When SrGeSn₂O₆ (space group Imm2, orthorhombic) is calculated with GGA-PBEsol (remark: doubtful: this method may have relaxed the cell to another structure than the given one), the reciprocal of the direction-averaged inverse hole effective mass is 1.762 m₀, the polycrystalline shear modulus in the Voigt-Reuss-Hill approximation is 64.58 GPa and the aggregate Young's modulus Y (VRH) is 165.7 GPa. We ran r²SCAN on BeAg₂GeTe₃Se (space group P1, triclinic) and found that its reciprocal of the direction-averaged inverse hole effective mass is 0.217 m₀. We ran GGA-PBEsol on BeMg₂CdTe₄ (beryllium magnesium cadmium telluride) (space group P-42m, tetragonal) and found that its reciprocal of the direction-averaged inverse hole effective mass is 0.349 m₀, its polycrystalline shear modulus in the Voigt-Reuss-Hill approximation is 16.21 GPa, its aggregate Young's modulus Y (VRH) is 43.12 GPa, its maximum zone-centre vibrational frequency of the computational cell is 412.9 cm⁻¹, its ΔE_mix vs. P-43m BeCd₃Te₄ and P-43m BeMg₃Te₄ is -0.232 meV per atom and its polycrystalline Poisson's ratio ν (Hill average) is 0.330. When NaCaClBr₂ (space group Cmcm, orthorhombic) is calculated with r²SCAN, the reciprocal of the direction-averaged inverse hole effective mass is 1.422 m₀ and the maximum zone-centre vibrational frequency of the computational cell is 235.5 cm⁻¹. When Ca₃SnGe₂Te₆ (space group P1, triclinic) is calculated with r²SCAN, the reciprocal of the direction-averaged inverse hole effective mass is 0.196 m₀ and the ΔE_mix vs. Pm CaGeTe₂ and Pm CaSnTe₂ is -0.095 meV per atom. We ran r²SCAN on KScSSe (space group P3m1, trigonal) (remark: doubtful) and found that its reciprocal of the direction-averaged inverse hole effective mass is 0.523 m₀. When Al₄GeHfO₁₀ (space group Amm2, orthorhombic) is calculated with GGA-PBEsol (remark: doubtful), the reciprocal of the direction-averaged inverse hole effective mass is 1.278 m₀. When ZnTlAlS₄ (zinc thallium aluminum sulfide) (space group I-4, tetragonal) is calculated with GGA-PBEsol (remark: doubtful), the reciprocal of the direction-averaged inverse hole effective mass is 0.381 m₀. We ran GGA-PBEsol on ordered Cs₀.₅Rb₀.₅O (space group Imm2, orthorhombic) and found that its reciprocal of the direction-averaged inverse hole effective mass is 1.793 m₀, its polycrystalline shear modulus in the Voigt-Reuss-Hill approximation is 6.25 GPa, its aggregate Young's modulus Y (VRH) is 17.40 GPa, its polycrystalline Poisson's ratio ν (Hill average) is 0.391 and its vL (polycrystal) is 2.817 km s⁻¹. We ran GFN1-xTB (tight binding) on B₂NP (space group Pmn2₁, orthorhombic) and found that its reciprocal of the direction-averaged inverse hole effective mass is 0.407 m₀, its polycrystalline shear modulus in the Voigt-Reuss-Hill approximation is 187.8 GPa, its aggregate Young's modulus Y (VRH) is 442.8 GPa, its polycrystalline Poisson's ratio ν (Hill average) is 0.179 and its empirically predicted hardness HV is 28.36 GPa. When ZnSiO₃ (space group R3c, rhombohedral) is calculated with GGA-PBEsol, the reciprocal of the direction-averaged inverse hole effective mass is 1.985 m₀, the polycrystalline shear modulus in the Voigt-Reuss-Hill approximation is 146.0 GPa, the aggregate Young's modulus Y (VRH) is 366.5 GPa, the elastic constant C11 is 511.2 GPa and the elastic constant C12 is 191.7 GPa. We ran GGA-PBEsol on MgInAlSe₄ (magnesium indium aluminum selenide) (space group I-4, tetragonal) (remark: doubtful) and found that its reciprocal of the direction-averaged inverse hole effective mass is 1.305 m₀. We ran v2-sregTM on ordered GaTe₀.₅S₀.₅ (space group P6₃mc, hexagonal) and found that its reciprocal of the direction-averaged inverse hole effective mass is 0.290 m₀. We ran MVS on NaHBrI (space group Pm, monoclinic) (remark: doubtful) and found that its reciprocal of the direction-averaged inverse hole effective mass is 1.108 m₀. We ran GGA-PBEsol on AcLaTl₂SeS₃ (space group Pm, monoclinic) and found that its reciprocal of the direction-averaged inverse hole effective mass is 0.376 m₀, its polycrystalline shear modulus in the Voigt-Reuss-Hill approximation is 20.62 GPa, its aggregate Young's modulus Y (VRH) is 53.05 GPa, its maximum zone-centre vibrational frequency of the computational cell is 234.4 cm⁻¹, its ΔE_mix vs. P2/m AcLaTl₂Se₄ and P2/m AcLaTl₂S₄ is -1.117 meV per atom and its polycrystalline Poisson's ratio ν (Hill average) is 0.286. We ran r2SCAN+rVV10 on LaZrTaO₆ (lanthanum zirconium tantalum oxide) (space group P4₂nm, tetragonal) and found that its reciprocal of the direction-averaged inverse hole effective mass is 4.348 m₀. We ran r²SCAN on NaBiSe₂ (sodium bismuth selenide) (space group R3m, rhombohedral) and found that its reciprocal of the direction-averaged inverse hole effective mass is 0.762 m₀. We ran optB88-vdW on SnZrSiGeO₇ (space group P1, triclinic) (remark: doubtful) and found that its reciprocal of the direction-averaged inverse hole effective mass is 2.056 m₀. We ran GGA-PBEsol on MgCd₂Zn₅Se₈ (magnesium cadmium zinc selenide) (space group P3m1, trigonal) (remark: doubtful: two programs disagree under PBEsol) and found that its reciprocal of the direction-averaged inverse hole effective mass is 0.412 m₀. When Au₂Al₂S₃Se (space group C2, monoclinic) is calculated with MGGAC, the reciprocal of the direction-averaged inverse hole effective mass is 0.777 m₀. We ran r²SCAN on BaCdO₂ (barium cadmium oxide) (space group R-3m, rhombohedral) and found that its reciprocal of the direction-averaged inverse hole effective mass is 0.931 m₀. When In3GaS2Se4 (space group P1) is calculated with r²SCAN (remark: doubtful), the reciprocal of the direction-averaged inverse hole effective mass is 1.294 m₀. When Rb₂LaBiTeS₃ (space group Pm, monoclinic) is calculated with GGA-PBEsol (remark: doubtful), the reciprocal of the direction-averaged inverse hole effective mass is 1.143 m₀. When NbGaCl₆ (niobium gallium chloride) (space group R-3, rhombohedral) is calculated with r²SCAN (remark: doubtful), the reciprocal of the direction-averaged inverse hole effective mass is 1.556 m₀.